Simulation summary

wurtzite CdO, (10-10)-oriented surface, 9.4 Å thick by DFT-PBEsol => mean distance to the nearest neighbour 2.122 Å, distance between the film's outermost nuclei 7.404 Å, shortest distance between two atoms 2.077 Å
tetragonal FeLiP (space group P4/nmm, tetragonal), (100)-oriented surface, 7.3 Å thick by DFT-PBEsol (remark: doubtful) => surface energy 1.86 J/m2
AgCuSn, (001) thin film, thickness ≈ 13 Å, Sb substituted for the outermost Sn by DFT-PBEsol => mean distance to the nearest neighbour 2.689 Å, height between the outermost atoms 11.23 Å, distance from a replaced site to the nearest atom of the rest of the film 2.850 Å
monoclinic CoCu (space group C2/m, monoclinic), (100)-oriented surface, 12.1 Å thick by DFT-PBEsol => work function 4.97 eV
Sb2Te3, Bi_Te (6-fold site) in a sheet, 16.7% Bi-doped, at an in-plane biaxial strain of -0.5% by DFT-r2SCAN => computed widest gap near the Fermi level 0.704 eV, computed gap between filled and empty levels 0.000 eV
trigonal C2GePb3 (space group P3m1, trigonal), (11-20)-oriented surface, 4.0 Å thick by DFT-r2SCAN => electron affinity 4.18 eV
trigonal Cd2ClP (space group P3m1, trigonal), (11-20)-oriented surface, 6.4 Å thick by DFT-r2SCAN => mean distance to the nearest neighbour 2.496 Å, distance between the film's outermost nuclei 4.894 Å, shortest distance between two atoms 2.422 Å
CoNiGeSi (space group Pmm2) by PET-OMat-S (machine-learned potential) (remark: doubtful: it relaxed to a cell whose proportions differ from the given one's by over 8%; without LO-TO splitting) => highest zone-center phonon 356 cm-1
orthorhombic ordered Zr0.5Ti0.5Si (space group Pmn21, orthorhombic), (100)-oriented surface, 3.7 Å thick by DFT-PBE => computed band gap 0.00 eV
tetragonal NRuTa (space group P4/nmm, tetragonal), (100)-oriented surface, 4.5 Å thick by DFT-PBE => work function 4.38 eV
Nb, Mn_Nb, 12.5% Mn doping by DFT-PBE => density of states within about 0.4 eV of the Fermi level 1.210 states/eV per atom
hexagonal CdCu2Sn (space group P-6m2, hexagonal), (11-20)-oriented surface, 8.4 Å thick by DFT-PBEsol (remark: doubtful: it includes the strain energy of another functional's geometry) => surface energy 0.92 J/m2
trigonal Te, (0001)-oriented surface, 5.9 Å thick by DFT-r2SCAN => ionization potential 5.85 eV [experimental value: Te (P3121): ionisation energy = 4.9 eV (sum of gap and electron affinity)]
orthorhombic NbO7Y3 (space group Cmcm, orthorhombic) by MACE-MPA-0 (machine-learned potential) => shear modulus (Hill average) 83.91 GPa, Young's modulus (Hill average) 214.0 GPa, highest zone-centre vibration of the computed cell 799.8 cm⁻¹, Poisson's ratio (Hill average) 0.275, longitudinal speed of sound in a polycrystal 7.188 km/s, transverse speed of sound in a polycrystal 4.005 km/s [experimental value: NbO7Y3 (Fm-3m): Young's modulus = 236 GPa]
Al4AsSb3 (space group I-42m), neutral Sb vacancy (site 2 of 2), 32-atom cell, from the pure elements by DFT-PBEsol => formation energy 3.36 eV
trigonal ordered Hg0.375Zn0.625S (space group P3m1, trigonal), Pb_Hg (site 3 of 3), 1/9 substitution by HSE06@PBE => computed widest gap near the Fermi level 1.414 eV, computed gap between filled and empty levels 1.414 eV
Mg2CdZnO4 (space group Cm), neutral Zn vacancy, 32-atom cell, from the pure elements by PET-OMat-S+D3(BJ) (machine-learned potential) => formation energy 5.83 eV
trigonal ordered ZnS0.5Se0.5 (space group P3m1, trigonal), V_S^0 (site 1 of 3), 48-atom simulation cell, with respect to the elemental phases by DFT-r2SCAN => formation energy 4.21 eV
trigonal MgMnMo2N4 (space group P-3m1, trigonal), (11-20)-oriented surface, 5.7 Å thick by DFT-PBEsol (remark: doubtful) => largest spin moment on one atom 2.605 μB
ScInN2 (space group C2/m), C substituting for N (next to 2 In and 4 Sc), 1 in 16 by DFT-PBEsol (remark: doubtful: the moment doesn't fit the electron count, so bands are partly filled on this k-mesh) => net spin moment of the cell 0.652 μB, largest spin moment on one atom 0.194 μB
orthorhombic ZnSiN2 (space group Pna21), (010) surface, 12.5 Å film by DFT (LDA) => electron affinity 3.44 eV
1T-PtSe2 (space group P-3m1) by rev-vdW-DF2 => density of states within about 0.4 eV of the Fermi level 0.246 states/eV per atom
t-Se, Sb_Se, 1/27 substitution by PBE+D3(BJ) (remark: doubtful: the cell, or its vacuum, may be too small for this result) => substitution energy -0.33 eV
trigonal ordered CdS0.5Se0.5 (space group P3m1, trigonal), (11-20)-oriented surface, 4.3 Å thick by HSE06@PBE => ionization potential 6.65 eV